DFT results

transition-state theory on rev-vdW-DF2//r²SCAN+rVV10 gives the reaction Hf(OiPr)4 → Hf(OiPr)3* + OiPr* (Hf(OiPr)4 = tetraisopropoxohafnium) on bare Co(0001) slab (1.47 nm² supercell, gas pressure 10 Pa) (remark: this method missed its lab check on sticking probabilities; the product can fall back, so it assumes a further step that takes 1 s) a log10 of the net rate per site in s⁻¹ at 150 °C, ignoring competing reactions of 3.8, a log10 of the net rate per site in s⁻¹ at 250 °C, ignoring competing reactions of 3.5, a log10 of the net rate per site in s⁻¹ at 350 °C, ignoring competing reactions of 1.1 and a log10 of the net rate per site in s⁻¹ at 450 °C, ignoring competing reactions of -1.3.
transition-state theory on r²SCAN+rVV10 predicts that the reaction [C7H8N]* + HfCl4 → Cl* + [C7H8N]HfCl3 at a full inhibitor layer of p-toluidine (bound by toluidine → C7H8N* + ½ H2; 4.0 per nm²), less one molecule per cell, on bare Cu(111) slab (1.48 nm² supercell, gas pressure 10 Pa) (remark: not checked against measurements; from a constrained structure, not a true saddle; the products lie above the transition state; the top may be a constrained point on the way into the layer; with estimated vibrations) has a log10 of the net rate per site in s⁻¹ at 150 °C, ignoring competing reactions of -5.8, a log10 of the net rate per site in s⁻¹ at 250 °C, ignoring competing reactions of -1.2 and a log10 of the net rate per site in s⁻¹ at 350 °C, ignoring competing reactions of 0.5.
transition-state theory on rev-vdW-DF2//r²SCAN+rVV10 gives HfCl4 adsorbed on a full inhibitor layer of (dimethylamino)dimethyl(3,3,3-trifluoropropyl)silane (bound by SiMe2(C2H4CF3)(NMe2) → SiC6H13NF3* + CH3*; 1.3 per nm²), less one molecule per cell, on bare W(110) slab (lateral cell area: 1.48 nm²) (remark: not checked against measurements; with estimated vibrations) an activation energy for molecular desorption from the Arrhenius equation at 250 °C of 2.52 eV, a log10(k_des/s⁻¹) for molecular desorption at 150 °C of -11.7, a log10(k_des/s⁻¹) for molecular desorption at 250 °C of -6.0 and a log10(k_des/s⁻¹) for molecular desorption at 350 °C of -2.1.
transition-state theory on r²SCAN+rVV10 predicts that the reaction HfCl4 → HfCl3* + Cl* at a full inhibitor layer of butyltrihydroxysilane (bound by Si(nBu)(OH)3 + OH* → SiC4H11O3* + H2O; 4.2 per nm²) on amorphous HfO2 with 6.7 OH per nm² (1.19 nm² cell, gas at 10 Pa) (remark: not checked against measurements; a lower path may exist; from a constrained structure, not a true saddle; one patch of a glass that a learned potential made; the product can fall back, so it assumes a further step that takes 1 s; the reference layer relaxed to a lower form; the top is only an upper limit; the top may be a constrained point on the way into the layer; with estimated vibrations) has a log10 of the net rate per site in s⁻¹ at 150 °C, ignoring competing reactions of -12.7, a log10 of the net rate per site in s⁻¹ at 250 °C, ignoring competing reactions of -12.9 and a log10 of the net rate per site in s⁻¹ at 350 °C, ignoring competing reactions of -12.9.
transition-state theory on r²SCAN+rVV10 predicts that the reaction [C4H9S]* + ZnEt2 → Et* + [C4H9S]ZnEt* (ZnEt2 = diethylzinc) at a full inhibitor layer of butanethiol (bound by BuSH → C4H9S* + ½ H2; 5.9 per nm²), less one molecule per cell, on bare Mo(110) slab (1.54 nm² supercell, gas pressure 10 Pa) (remark: not checked against measurements; from a constrained structure, not a true saddle; the top may be a constrained point on the way into the layer; with estimated vibrations) has a log10(A / s⁻¹) for the reaction from the adsorbed state at 250 °C of 12.7 and a log10[k(250 °C)/s⁻¹] for the adsorbed precursor state reacting of 9.4.
r²SCAN+rVV10 predicts that the reaction Cl* + Si3H8 → H* + SiH(SiH3)2Cl on Cl-terminated Si(100)-(2×1), one Cl per surface dimer atom (lateral cell area: 1.18 nm²) (remark: this method missed its lab check on barriers) has an activation barrier relative to the adsorbed state of 1.64 eV and a TS energy relative to separated reactants of 1.33 eV.
optB88-vdW//r²SCAN+rVV10 gives bis(ethylcyclopentadienyl)ruthenium adsorbed on a full inhibitor layer of benzaldehyde (bound by benzaldehyde → benzaldehyde*; 2.2 per nm²) on clean TiN(100) surface (lateral cell area: 1.78 nm²) (remark: not checked against measurements) an adsorption energy of the intact molecule, negative when bound of -1.06 eV.
transition-state theory on r²SCAN+rVV10 predicts that GaCl3 adsorbed on a full inhibitor layer of aniline (bound by aniline + OH* → C6H6N* + H2O; 4.5 per nm²) on non-crystalline Al₂O₃ with 7.2 surface OH groups per square nanometer (1.11 nm² supercell, gas pressure 10 Pa) (remark: not checked against measurements; one patch of a glass that a learned potential made; the slab has a lower form; with estimated vibrations) has a common logarithm of the fraction of sites occupied by the intact molecule at equilibrium at 250 °C, disregarding reactions of -9.4.
r²SCAN+rVV10 gives the reaction O-H* + MoO2Cl2 → O-MoO2Cl* + HCl at a full inhibitor layer of benzoic acid (bound by PhCOOH + OH* → C7H5O2* + H2O; 3.4 per nm²), less one molecule per cell, on non-crystalline SiO₂ with 4.1 surface OH groups per square nanometer (lateral cell area: 1.45 nm²) (remark: one patch of a glass that a learned potential made; the slab has a lower form) an atoms-in-molecules (AIM) charge of the reacting O atom at the transition state of -1.44 e, an atoms-in-molecules (AIM) charge of the reacting H atom at the transition state of 0.46 e, an atoms-in-molecules (AIM) charge of the reacting Mo atom at the transition state of 2.60 e and an atoms-in-molecules (AIM) charge of the reacting Cl atom at the transition state of -0.42 e.
transition-state theory on rev-vdW-DF2//r²SCAN+rVV10 gives the reaction O-H* + Ru(EtCp)2 → O-Ru(EtCp)* + EtCpH (Ru(EtCp)2 = bis(ethylcyclopentadienyl)ruthenium) at a full inhibitor layer of (dimethylamino)trimethylsilane (bound by SiMe3(NMe2) + H* → SiC3H9* + C2H7N; 2.8 per nm²), less one molecule per cell, on model of the native oxide film on cobalt, wurtzite CoO(0001) with bridging OH at a surface density of 5.7 nm⁻² (1.40 nm² supercell, gas pressure 10 Pa) (remark: not checked against measurements; this method nearly closes the oxide's gap; with estimated vibrations) a log10[k(250 °C)/s⁻¹] for the adsorbed precursor state reacting of -11.1.
rev-vdW-DF2//r²SCAN+rVV10 predicts that the reaction Ru(tmm)(CO)3 → Ru(tmm)(CO)2* + CO (Ru(tmm)(CO)3 = tricarbonyl(trimethylenemethane)ruthenium) at a full inhibitor layer of butylphosphonic acid (bound by BuPO3H2 + OH* → PC4H10O3* + H2O; 3.4 per nm²), less one molecule per cell, on amorphous MoO3 with 4.1 OH per nm² (a model of molybdenum's native oxide) (1.46 nm² cell) (remark: not checked against measurements; a structure isn't fully relaxed; from a constrained structure, not a true saddle; one patch of a glass that a learned potential made; the reference layer relaxed to a lower form) has a TS energy relative to separated reactants of 1.85 eV, an activation barrier relative to the adsorbed state of 2.40 eV and a ΔE‡ shift of the TS level by the inhibitor (inhibited − uninhibited, best site on each) of 0.99 eV.
rev-vdW-DF2//r²SCAN+rVV10 predicts that the reaction Ru(tmm)(CO)3 → C7H5O3Ru* + H* (by C-H scission; Ru(tmm)(CO)3 = tricarbonyl(trimethylenemethane)ruthenium) at a full inhibitor layer of (dimethylamino)trimethylsilane (bound by SiMe3(NMe2) → SiC5H14N* + ½ H2; 2.0 per nm²) on bare Rh(111) slab (lateral cell area: 0.99 nm²) (remark: not checked against measurements; its electronic state is in doubt; r2SCAN+rVV10's magnetism here may be an artefact) has a TS energy relative to separated reactants of 0.56 eV, an activation barrier relative to the adsorbed state of 1.22 eV, a ΔE‡ shift of the TS level by the inhibitor (inhibited − uninhibited, best site on each) of 3.43 eV and a reaction energy with the products still adsorbed, referenced to the separated reactants of 0.08 eV.